Crystal; Space group; System; Method; Triaxial modulus 3B (three times the bulk modulus) [GPa]
InAs; F-43m; in hydrostatic tension; DFT-r2SCAN; 172